First-principles data

Within r²SCAN+SOC, an ordered GaP₀.₅As₀.₅(0 1 0) slab (space group P2₁/m) (t_film = 9.8 Å) (remark: doubtful: it includes the strain energy of another functional's geometry) is found to have a γ_surf of 0.8 J/m².